Relaxed structures from a DFT study of gaseous CrCpF; name: (cyclopentadienyl)fluorochromium

They can include metastable forms and fragments. An ion may have rearranged or come apart. Learned potentials proposed many of the starting structures.

The neutral form of CrCpF (5 C, 1 Cr, 1 F and 5 H atoms, quintet), relaxed in ωB97X-D3(BJ):
12
pbc="F F F"
Cr -1.491 0.071 0.059
C 0.546 0.987 0.508
C 0.505 -0.326 1.079
C 0.416 -1.257 0.026
C 0.339 -0.526 -1.189
C 0.48 0.857 -0.892
H 0.628 1.912 1.061
H 0.55 -0.555 2.134
H 0.362 -2.332 0.127
H 0.255 -0.954 -2.179
H 0.484 1.664 -1.611
F -3.074 0.459 0.877

The cation of CrCpF (5 C, 1 Cr, 1 F and 5 H atoms, charge +1, quartet), relaxed in ωB97X-D3(BJ):
12
pbc="F F F"
Cr 1.325 0.297 -0.208
C -0.74 0.89 -0.59
C -0.54 -0.374 -1.198
C -0.182 -1.294 -0.185
C -0.176 -0.603 1.062
C -0.525 0.75 0.812
H -0.98 1.813 -1.102
H -0.599 -0.586 -2.257
H 0.079 -2.334 -0.332
H 0.093 -1.023 2.022
H -0.567 1.543 1.546
F 2.812 0.919 0.428

The anion of CrCpF (5 C, 1 Cr, 1 F and 5 H atoms, charge -1, sextet), relaxed in ωB97X-D3(BJ):
12
pbc="F F F"
Cr 1.742 -0.004 0.125
C -0.264 -1.284 -0.071
C -0.361 -0.544 1.14
C -0.654 0.802 0.804
C -0.729 0.893 -0.603
C -0.499 -0.39 -1.147
H -0.092 -2.349 -0.152
H -0.273 -0.947 2.14
H -0.77 1.62 1.504
H -0.894 1.8 -1.171
H -0.476 -0.644 -2.199
F 3.27 1.047 -0.369
